Q: What does HSE06 on r2SCAN geometries give for an In atom (bonded to 5 O; 2.55 Å from the defect) at an O vacancy (charge +2; the missing O was bonded to 2 In, 1 Ga and 1 Zn; nearest metals In at 2.4 Å, In at 2.5 Å, Ga at 2.6 Å, Zn at 2.9 Å and Zn at 3.0 Å) in amorphous In-Ga-Zn oxide (In:Ga:Zn = 3:2:1) (remark: such values missed their lab check, which had only other elements; a learned potential made the glass)?
A: The quadrupole coupling C_Q of ¹¹⁵In is -290 MHz.

Q: What does ωB97X-D3(BJ) give for the encounter complex for gas-phase formation of Ga(N(CH3)2)(C2H5)2 and SiH3CH2CH3 from Ga(C2H5)3 and SiH3N(CH3)2 by ligand exchange (spin singlet)?
A: The Si-C distance (bond that the reaction forms) is 3.40 Å and the Si-C Mayer bond order (bond that the reaction forms) is 0.03.

Task: estimate the PBEsol on rescaled r2SCAN geometries result for a freestanding (111) thin film (t = 0.78 nm) of OsAl in Pm-3m, cubic (atomic layers: 9, termination: Al on both faces) (remark: not checked against measurements).
Answer: excess energy over the bulk crystal (0 K, surplus atoms referred to Al metal) 0.492 eV/atom and excess energy per nominal surface area (0 K, surplus atoms referred to Al metal) 2.28 J/m²

Q: What does r²SCAN give for substitutional Nb on the Ru site in amorphous Ru50Ta50 (averaged over sites) (remark: not checked against measurements; a learned potential made the glass; only 1 site gave a value; sites were chosen for an easy hop of the host's atom)?
A: The binding energy to a neighbouring Ru vacancy (positive if they attract) is -0.07 eV.

Task: estimate the HSE06 result for an As dangling bond (backed by one Al, one Ga and one In) with added SH near the interface of Al2O3 on As-terminated In0.5Ga0.5As(001) (at a depth of 1.1 Å in In0.5Ga0.5As, measured from interface 1 between its upper As-terminated (001) face and Al2O3) (remark: one site in one model; the passivant doesn't stay bonded at the defect; the defect moves or rebonds away from this site).
Answer: net spin moment (charge state 0) 0.00 μB

Task: estimate the RPBE//r2SCAN+rVV10 result for the removal of one surface atom as SiCl4(g) on (11-20) face of 4H-SiC, initially bare, after uptake of 7.5 Cl per square nanometre (1.07 nm² slab cell) (remark: not checked against measurements; an upper bound).
Answer: removal energy (at the easiest site found, with any ligands taken from the surface) 1.02 eV

Task: estimate the r²SCAN result for an O atom (bonded to 1 In and 2 Ga; 3.61 Å from the defect) at an O vacancy holding one H (charge -1; as H on metal; the missing O was bonded to 2 In and 2 Ga; nearest metals Ga at 1.8 Å, In at 2.4 Å, Ga at 2.5 Å, In at 3.1 Å and In at 3.3 Å) in a-In–Ga–Zn–O with cation ratio In:Ga:Zn = 2:3:1 (remark: such values missed their lab check; a learned potential made the glass; it may ionize in a larger cell; metals trap two of the electrons, and in HSE06 such forms are almost never as stable as charge +1).
Answer: quadrupole coupling C_Q of ¹⁷O 5.47 MHz and field-gradient asymmetry η 0.61

Task: estimate the ωB97M-V/C-PCM//B3LYP-D4 result for HF-mediated Si–O bond scission in the SiO2 model cluster Si(OH)2F-OSi(OH)3 in water (associative pathway, 2 additional explicit waters, etchant concentration 1 mol/L) (remark: this method missed its lab check).
Answer: Gibbs energy of the reactant complex relative to the separated reactants (25 °C) 24.2 kJ/mol, Gibbs energy of the first transition state relative to the separated reactants (Si-F forms and H transfer, 25 °C) 49.5 kJ/mol, Gibbs energy of the first intermediate relative to the separated reactants (adduct, 25 °C) 41.4 kJ/mol, Gibbs energy of the second transition state relative to the separated reactants (H transfer, 25 °C) 46.3 kJ/mol, Gibbs energy of the second intermediate relative to the separated reactants (adduct, 25 °C) 35.9 kJ/mol and Gibbs energy of the third transition state relative to the separated reactants (Si-O breaks, 25 °C) 40.3 kJ/mol

Task: estimate the DD-PBE0 on HSE06 geometries result for a substitutional Tc impurity at the Ga site in β-gallium(III) oxide in C2/m, monoclinic (charge +2, spin 1, on the Ga site with 6 O at a mean 2.00 Å, about C1 symmetry, nucleus: Ga with 4 O at 1.82 to 1.87 Å, 3.39 Å from the atom with the most spin) (remark: the isotropic part lacks core polarization).
Answer: isotropic ⁶⁹Ga hyperfine coupling a 19.8 MHz and axial ⁶⁹Ga hyperfine coupling b (A∥ = a + 2b) 1.96 MHz

Task: estimate the HSE06 result for a substitutional Fe impurity at the Mg site in rock-salt magnesia (charge +1, spin 5/2, about Oh symmetry, nucleus: Fe with 6 O at 2.05 Å, part of the defect and with the most spin) (remark: transition-metal guests' couplings missed their lab check; the orbital term is left out, and may be large).
Answer: isotropic ⁵⁷Fe hyperfine coupling a -21.0 MHz and axial ⁵⁷Fe hyperfine coupling b (A∥ = a + 2b) 0.00 MHz

Q: What does r2SCAN+rVV10 give for a HfO2(100) thin-film capacitor (tetragonal P42/nmc polymorph) with N-terminated TiN(111) electrodes at zero bias (short circuit) (8 cation planes thick, clamped to the polar phase's lattice, pseudocubic indices, fourfold axis in the plane along the polar phase's long axis, rock-salt TiN strained to fit the film, abrupt single-domain model, at the narrower of its two interfaces) (remark: not checked against measurements; an electrode reconstructed; the film reconstructed here)?
A: The distance from the film's outermost cations to the electrode's first plane is 3.20 Å, the buckling of the electrode's first plane is 0.30 Å, the Bader charge of the nearer half of the electrode is -0.04 e/nm², the mean Bader charge of the film's outermost O is -1.28 e and the greatest height of the film's O beyond its outermost cations is 0.81 Å.

Q: What does r2SCAN+rVV10 give for t-ZrO2 (space group P42/nmc) co-doped with 3.12% Y and 3.12% Gd on cation sites plus 1.56% compensating V_O per O site (unstressed, disorder represented by a single Zr30YGdO63 quasirandom cell)?
A: The effective coordination number of O is 3.4 and the mean bond length of O is 2.167 Å.

Task: estimate the ωB97M(2) with measured sublimation enthalpies result for the reaction IrCp(CO)2(g) → Ir(s) + 5/2 C2H2(g) + 2 CO(g) (remark: the same calculation in ωB97M-V missed its lab check).
Answer: reaction enthalpy at 298 K 6.24 eV

Q: What does G0W0@ωB97X-D3(BJ)//ωB97X-D3(BJ) give for gaseous Ga(PH3) (name: (phosphine)gallium) (remark: not checked against measurements)?
A: The binding energy of occupied level 1 (counted from the highest, with levels of like energy grouped) is 5.5 eV, the binding energy of occupied level 2 (counted from the highest, with levels of like energy grouped) is 9.1 eV, the binding energy of occupied level 3 (counted from the highest, with levels of like energy grouped) is 9.5 eV, the binding energy of occupied level 4 (counted from the highest, with levels of like energy grouped) is 12.5 eV, the binding energy of occupied level 5 (counted from the highest, with levels of like energy grouped) is 13.0 eV and the binding energy of occupied level 6 (counted from the highest, with levels of like energy grouped) is 14.1 eV.

Task: estimate the r2SCAN on r2SCAN+rVV10 geometries result for the reaction Nb-O + CH3OH → Nb-OCH3 + H-O of one molecule with one Nb-O bond in amorphous Nb2O5 (mean over 3 typical bonds) (remark: barely checked against measurements; a learned potential made the glass; probably about 0.2 eV too low, to judge by coupled cluster on molecules; the search is unsure in glasses with a metal; at some sites the attacked bond doesn't fully break; the search may have missed a lower form; at some sites it includes a lasting rearrangement of the glass).
Answer: transition-state energy (relative to the free gas and the empty glass) 1.52 eV

Task: estimate the HSE06 result for a complex of a substitutional Mn impurity at the Ga site and a Ga vacancy in wurtzite gallium(III) nitride in P63mc, hexagonal (charge 0, spin 5/2, about Cs symmetry, nucleus: Ga with 4 N at 1.93 to 1.95 Å, 3.21 Å from the atom with the most spin, mean of 2 alike) (remark: may be spin-contaminated; the isotropic part lacks core polarization).
Answer: principal ⁶⁹Ga hyperfine value (smallest in size) 9.37 MHz, principal ⁶⁹Ga hyperfine value (middle in size) 10.3 MHz and principal ⁶⁹Ga hyperfine value (largest in size) 12.3 MHz

Task: estimate the PBEsol (partly with r2SCAN force constants) + T-matrix and Boltzmann transport result for a substitutional Pb impurity at the In site in bixbyite indium(III) oxide (In site with C2 symmetry, charge state +1, free-carrier scattering neglected, defect concentration 1 × 10²⁰ cm⁻³) (remark: the same calculation in r2SCAN missed its lab check on dopants that give free carriers; the defect's scattering is probably a little low).
Answer: mean phonon-defect scattering rate (0.5 THz) 0.014 ns⁻¹, mean phonon-defect scattering rate (1 THz) 0.24 ns⁻¹, mean phonon-defect scattering rate (1.5 THz) 1.5 ns⁻¹, mean phonon-defect scattering rate (2 THz) 7.8 ns⁻¹, mean phonon-defect scattering rate (3 THz) 36 ns⁻¹ and mean phonon-defect scattering rate (4 THz) 31 ns⁻¹

Task: estimate the RPBE-D3//r2SCAN+rVV10 result for AsH3 on the bare GaAs(110) surface (intact molecule, surface coverage 0.74 nm^-2) (remark: the same calculation in r2SCAN+rVV10 missed its lab check).
Answer: adsorption energy (negative if bound) -0.49 eV

Q: What does HSE06 at r2SCAN's lattice give for a complex of a substitutional Ti impurity at the Hf site and a H interstitial defect in o-hafnia in Pca21, orthorhombic (defect charge +2, C1 point symmetry)?
A: The bond length H-O (at the defect) is 0.969 Å and the distance H···O (to the nearest acceptor that the defect's H faces) is 1.857 Å.

Task: estimate the RPBE//rev-vdW-DF2 result for SiHI2 adsorbed on Ni/Si-terminated NiSi(111) precovered with 1.9 (EtCp) per nm² (1.54 nm² cell) (remark: the same calculation in rev-vdW-DF2 missed its lab check on clean surfaces).
Answer: formation energy (against HI(g), SiH4(g) and H2(g)) -1.63 eV

Q: What does r2SCAN ΔSCF on r2SCAN+rVV10 geometries give for a Cl atom (bonded to 3 Ta of the surface; one of 2 alike) of reacted SiH2Cl2 (split into SiH (on Ta), H (on Ta) and 2 × Cl (on Ta)) on clean Ta(110) (areal coverage of 0.81 per square nanometer) (remark: its lab check passed, but had no case like this; other products may be lower)?
A: The core-level Cl 2p3/2 binding energy (from the Fermi level, calibrated to one measured line) is 199.48 eV.

Q: What does HSE06 on r2SCAN geometries give for a Zn atom (bonded to 5 O; 3.06 Å from the defect) at interstitial H (charge -1; as H on metal; nearest metals Zn at 1.6 Å, In at 2.2 Å, Zn at 2.4 Å, Zn at 3.1 Å and In at 3.3 Å) in amorphous indium zinc oxide with an atomic In:Zn ratio of 1:2 (remark: such values missed their lab check; a learned potential made the glass; usually not the lowest form at this charge)?
A: The quadrupole coupling C_Q of ⁶⁷Zn is 17.1 MHz.

Task: estimate the B2GP-PLYP-D3(BJ)//ωB97X-D3(BJ) result for gaseous Zr(OMe)3(OSiMe3) (name: trimethoxo(trimethylsiloxo)zirconium) (remark: not checked against measurements).
Answer: vertical ionization energy 9.62 eV and adiabatic ionization energy 8.71 eV

Q: What does r²SCAN give for Pd dissolved in zirconium mononitride in Fm-3m, cubic (chemical-potential range limited by precipitation of the pure elements or by vacancies forming spontaneously, without other compounds as competing phases) (remark: this method missed its lab check)?
A: The equilibrium activation energy of diffusion by N vacancies, from its most stable site (Zr-rich) is 3.35 eV and the equilibrium activation energy of diffusion by N vacancies, from its most stable site (N-rich) is 8.76 eV.

Task: estimate the PBEsol result for Au at the Σ5 (001) twist boundary in body-centred cubic Mo (Γ = 1/0.99 atoms/nm²) (remark: the same calculation in r2SCAN missed its lab check).
Answer: segregation energy from a substitutional site in bulk Mo (negative if bound) (most stable site) -1.13 eV

Q: What does r²SCAN give for N on O's site next to interstitial Li in wurtzite ZnO in P63mc (charge 0, Cs symmetry, atom: the defect's Li, with 2 O, 1 N and 6 Zn as neighbours)?
A: The single-atom (Einstein) wavenumber (stiffest axis, with all other atoms held) is 557 cm-1, the single-atom (Einstein) wavenumber (middle axis, with all other atoms held) is 518 cm-1 and the single-atom (Einstein) wavenumber (softest axis, with all other atoms held) is 407 cm-1.

Q: What does r2SCAN+rVV10 give for an O atom (in C2F3O2; bonded to C, and to Y of the surface) of the adsorbed product of the step OH* + CF3COOH → O2CCF3* + H2O on hydroxyl-terminated bixbyite Y2O3(111) with 3.1 bridging OH groups per square nanometer (areal coverage of 0.52 per square nanometer) (remark: the product may have lower forms)?
A: The bond length O-C is 1.24 Å, the bond length O-Y (to the surface) is 2.40 Å and the height above the adsorbate-free surface's top heavy atom is 0.9 Å.

Q: What does RPBE at r2SCAN's lattice give for a complex of a substitutional N impurity at the O site and a substitutional Si impurity at the Al site in corundum (aluminum oxide) (charge +1, C1 symmetry, atom: the defect's N, with 1 Si and 3 Al as neighbours)?
A: The single-atom (Einstein) wavenumber (stiffest axis, with all other atoms held) is 736 cm-1.

Q: What does HISS give for a complex of a substitutional Ge impurity at the Si site and a substitutional P impurity at the Si site in beta-silicon nitride (spin state with total moment 0 μB for defect charge -1 and 1 μB for defect charge -2, metastable form of the defect at charge -2) (remark: it has rearranged away from the named sites; one charge is never the lowest (negative U); such values missed their lab check)?
A: The vertical photoionization energy (electron release from charge -2) is 2.14 eV and the vertical emission energy if radiative (hole capture at charge -2) is 4.49 eV.

Q: What does HSE06 give for Cl occupying the oxygen site in amorphous 5:1:6 In-Ga-Zn oxide (O site, original bond lengths 1.82 Å (Ga), 2.13 Å (In), 2.19 Å (In)) (remark: a learned potential made the glass; not checked against measurements; one site in one model; the ion has left its site, so it's more like an interstitial near a neutral vacancy; includes a lasting rearrangement of the glass)?
A: The transition level below conduction band (+1/-1) is -1.23 eV.

Task: estimate the PBE0-D3(BJ) on r2SCAN+rVV10 geometries result for the reaction Si-O + HBr → Si-Br + H-O of one molecule with one Si-O bond in amorphous Si4O5N2 (at one 1.66 Å bond picked as typical, with the attacked Si bonded to 3 O and 1 N, and the leaving O to 2 Si at an angle of 93° to the bond) (remark: the same calculation in r2SCAN+rVV10 missed its lab check on reaction energies; a learned potential made the glass; the attacked bond doesn't fully break).
Answer: reaction energy (from the free gas and the empty glass, negative if favourable) 1.17 eV

Q: What does HISS give for O_i point defect near the interface of a-HfO2 on a-InGaZnO4 (1.1 Å into the amorphous HfO2 from interface 2, bonded to 1 Hf + 1 O + 1 Zn at charge +2, bonded to 3 Hf at charge -2) (remark: one site in one model; the same calculation in HSE06 missed its lab check)?
A: The effective correlation energy U (charge -1) is -1.10 eV.